| compound | case | method | remark | result |
|---|---|---|---|---|
| α-quartz SiO2(0001) with 9.7 geminal silanols per nm² | C atom (in C3H10N, which has no bond to the surface; bonded to 3 H and N) of reacted HNEtMe (turned into C3H10N (with H from the slab, with no bond to the surface)), coverage 0.70 per nm² | PBEsol ΔSCF on r2SCAN+rVV10 geometries | its lab check passed, but had no case like this; other products may be lower | C 1s binding energy (referenced to the vacuum level of the adsorbate-free surface, calibrated to one measured line) 292.28 eV |
| unsupported (112) nanosheet comprising 16 cationic layers of t-Hf0.5Zr0.5O2 (P42/nmc) | indexed on a 3.6 × 3.6 × 5.2 Å cell, Hf and Zr in alternate planes, bare | PBEsol on r2SCAN+rVV10 geometries | not checked against measurements; it may have no barrier to the lower form; only metastable | surface energy γ (mean of both faces) 1.57 J/m2; E − E(bulk monoclinic P21/c) 331.9 meV per cation; magnitude of the vacuum potential step across the slab 0.01 eV |
| bare GaN (10-10) substrate | Cl atom (bonded to Ga of the surface) of reacted SiH2Cl2 (split into ClH2Si (on Ga and N) and Cl (on Ga)), coverage 1.01 per nm² | r2SCAN on r2SCAN+rVV10 geometries | other products may be lower | net Bader charge of the chlorine atom in the ground state -0.63 e; Bader atomic charge q(Cl) in the core-hole final state, hole charge counted 0.07 e; extra electrons in the adsorbate's Bader volumes with the core hole relative to the ground state (overestimate of charge transfer) 0.26 |
| vacancy-compensated Gd-doped Pca2₁ ZrO2, Gd on 6.25% of cation sites and vacancies on 1.56% of O sites | (001) film at -2% biaxial strain, one quasi-random Zr30Gd2O63 cell, single domain, axis 1 the long one and 3 along the polarization as counted from fluorite | LDA | not checked against measurements; the polar phase is strongly distorted | piezoelectric constant e31 7.65 C/m²; piezoelectric constant e32 -2.26 C/m²; piezoelectric constant e15 0.43 C/m²; piezoelectric constant e24 1.39 C/m² |
| an extra Ru atom in hydrogenated amorphous silicon nitride (SiN:H) with 20% H | Fermi level at mid-gap | DD-PBE0 on r2SCAN geometries | not checked against measurements; the glass is a bond-switching model | charge state with the lowest formation energy 0.00 e |
| Rh(110) with one Rh atom 5.2 Å below the surface replaced by W | - | BEEF-vdW on rescaled rev-vdW-DF2 geometries | the same calculation in rev-vdW-DF2 missed its lab check on pure metals | formation energy of substitutional W on the Rh site (referenced to the elemental solids) -1.05 eV |
| gas-phase electron-impact dissociative ionization SeOF4 + e⁻ → F⁺ + SeOF3 + 2e⁻ | - | r2SCAN-D4//ωB97X-D3(BJ) | not checked against measurements | 0 K thermochemical threshold energy 20.47 eV |
| gas-phase reaction MnI → Mn + I | - | PBE0-D3(BJ) | - | ΔH_diss(298 K) of the bond 243.6 kJ mol⁻¹; entropy change of the reaction at 298 K and 1 bar 81 J/(mol K) |